First-principles data

Task: estimate the transition-state theory on HSE06-D3(BJ)//r2SCAN+rVV10 result for the reaction O-H* + Hf(NMe2)4 → O-Hf(NMe2)3* + HNMe2 (Hf(NMe2)4 = tetrakis(dimethylamido)hafnium) at a full inhibitor layer of butylphosphonic acid (bound by BuPO3H2 + OH* → PC4H10O3* + H2O; 4.5 per nm²), less one molecule per cell, on hydroxylated monoclinic ZrO<sub>2</sub> (-111) surface with a bridging OH density of 4.5 nm⁻² (surface cell area 1.33 nm², p = 10 Pa) (remark: not checked against measurements; a higher saddle may lie on the way; an unconfirmed saddle; the reference layer relaxed to a lower form; with estimated vibrations).
Answer: log10 of the rate constant of the reaction from the adsorbed state in s⁻¹ (250 °C) -9.3

Task: estimate the DD-PBE0 on HSE06 geometries result for an iron substitutional on silicon in α-quartz silica (charge -1, spin 5/2, about C2 symmetry, nucleus: Si with 4 O at 1.58 to 1.63 Å, 3.15 Å from the atom with the most spin, mean of 2 alike) (remark: the isotropic part lacks core polarization).
Answer: isotropic ²⁹Si hyperfine coupling a -4.87 MHz and axial ²⁹Si hyperfine coupling b (A∥ = a + 2b) -0.69 MHz

Task: estimate the rev-vdW-DF2 result for IrCp(CO)2 adsorbed on Ir(111) (remark: this method missed its lab check).
Answer: adsorption energy (negative if bound) -3.55 eV and formation energy (against Ir(s), CH4(g), H2O(g) and H2(g)) 6.78 eV

Task: estimate the r2SCAN on HSE06 geometries result for a defect pair of a missing nitrogen atom and a titanium substitutional on silicon in beta-silicon nitride [P6<sub>3</sub>/m, No. 176] (charge 0, spin 1/2, on the N site with 3 Si at a mean 1.73 Å, about Cs symmetry, nucleus: N with 2 Si at 1.71 Å and 1 Ti at 2.00 Å, 2.0 Å from the atom with the most spin).
Answer: quadrupole coupling eQVzz/h of ¹⁴N -1.65 MHz and net spin on the atom (in its Voronoi cell) 0.057 electrons

Task: estimate the r2SCAN + Boltzmann transport result for SrPd<sub>5</sub> [P6/mmm, No. 191] (remark: this method missed its lab check).
Answer: phonon-limited resistivity at 373 K (along a) 28.1 μΩ cm, phonon-limited resistivity at 373 K (along c) 21.8 μΩ cm and phonon-limited resistivity at 373 K (averaged over directions) 25.7 μΩ cm

Task: estimate the PBE0-D3(BJ)//ωB97X-D3(BJ) result for gaseous Mn(CO)4 (name: tetracarbonylmanganese) (remark: not checked against measurements; the double hybrid and the other functionals disagree; a ground state's spin is unsure).
Answer: adiabatic electron affinity 2.16 eV

Q: What does HSE06 hybrid DFT give for wz-AlN:Li,V with 8.33% Li and 8.33% V as percentages of all cation sites (cell and ions relaxed to zero stress, single Al<sub>40</sub>Li<sub>4</sub>V<sub>4</sub>N<sub>48</sub> SQS cell) (remark: not checked against measurements; only r2SCAN+rVV10 found the lowest electronic state)?
A: The lattice constant a is 3.136 Å and the lattice constant c is 4.937 Å.

Task: estimate the ωB97M-V without VV10//ωB97X-D3(BJ) result for gaseous MoF (name: molybdenum monofluoride) (remark: not checked against measurements).
Answer: mean static electronic polarizability 8.70 Å³

Q: What does r2SCAN with HSE06 band edges + a hydrogenic model with r2SCAN's band mass give for a hafnium substitutional on gallium in gallium nitride (optimal growth conditions for doping, Hf at -2.63 eV and Ga at 0 eV on a chemical-potential scale where the pure elements are 0) (remark: not checked against measurements)?
A: The formation energy with Fermi level at valence band top (charge 0) is 2.05 eV.

Task: estimate the r2SCAN meta-GGA result for an In atom (bonded to 5 O; to 6 O without the defect; 2.45 Å from the defect) at an O vacancy (charge +2; the missing O was bonded to 2 In, 1 Ga and 1 Zn; nearest metals In at 2.3 Å, Zn at 2.4 Å, In at 2.5 Å, Ga at 2.8 Å and Zn at 3.3 Å) in non-crystalline InGaZnO<sub>4</sub> (remark: not checked against measurements; a learned potential made the glass; without the cell's charged background, about 0.2 eV higher per unit of positive charge; with the core hole its sign may differ).
Answer: initial-state In 1s binding-energy shift (relative to its element's mean in the defect-free film) 0.45 eV and initial-state In 1s binding-energy shift (relative to the same atom without the defect) 0.08 eV

Task: estimate the HSE06 on r2SCAN geometries result for zinc-blende SiC (3C, F-43m) with 3.7% Ga substitution on the C sublattice (1.8×10²¹ dopants/cm³) (periodic dopants in charge state q = 0, undoped lattice parameters from r2SCAN, w/o SOC) (remark: not checked against measurements; the valence band edge is ill-defined).
Answer: theoretical mean energy of the second-lowest majority-spin impurity band in the gap (above the valence band edge) 1.17 eV, theoretical bottom of the second-lowest majority-spin impurity band in the gap (above the valence band edge) 0.71 eV, theoretical top of the second-lowest majority-spin impurity band in the gap (above the valence band edge) 1.46 eV, filling of the second-lowest majority-spin impurity band in the gap 100 %, share on Ga of the second-lowest majority-spin impurity band in the gap 30 % and share on Ga's neighbors of the second-lowest majority-spin impurity band in the gap 25 %

Task: estimate the r2SCAN+SOC result for BaMg2Ge2 [I4/mmm] (r2SCAN structure).
Answer: ballistic conductance per area (across the (001) plane) 0.119 ×10¹⁵ S/m², ballistic conductance per area (across the (100) plane) 0.112 ×10¹⁵ S/m², ballistic conductance per area (across the (110) plane) 0.118 ×10¹⁵ S/m², ballistic conductance per area (across the (101) plane) 0.115 ×10¹⁵ S/m² and ballistic conductance per area (across the (111) plane) 0.119 ×10¹⁵ S/m²

Task: estimate the CCSD(T)//ωB97X-D3(BJ) result for electron-impact dissociative attachment of AsOF<sub>3</sub> gas forming AsF<sub>3</sub> and O⁻ (remark: not checked against measurements).
Answer: thermochemical threshold energy at 0 K 1.57 eV

Q: What does r2SCAN ΔSCF on r2SCAN+rVV10 geometries give for a C atom (in CH3; bonded to 3 H, and to 2 Ru of the surface) of reacted SiMe3Cl (split into C2H6Si (on Ru), CH3 (on Ru) and Cl (on Al and Ru)) on clean (110)-oriented RuAl surface (surface coverage 1.00 nm⁻²) (remark: its lab check passed, but had no case like this; other products may be lower)?
A: The core-level C 1s binding energy (from the Fermi level, calibrated to one measured line) is 283.82 eV.

Task: estimate the r2SCAN meta-GGA result for polar orthorhombic (Pca21) HfO<sub>2</sub> with Ce on 6.25% of the cation sites (coherent with the (111) plane of the polar phase at -3% biaxial strain, in its own most stable orientation, one SQS supercell (Hf<sub>30</sub>Ce<sub>2</sub>O<sub>64</sub>)) (remark: not checked against measurements).
Answer: theoretical band gap (counting any defect levels) 2.47 eV

Q: What does LAK on r2SCAN geometries give for an O atom (bonded to 3 In at 2.07 to 2.09 Å) in a-InGaZnO (In:Ga:Zn = 10:1:1) (undefected host, quenched structure no. 2) (remark: such values missed their lab check; a learned potential made the glass)?
A: The quadrupole coupling C_Q of ¹⁷O is 4.70 MHz.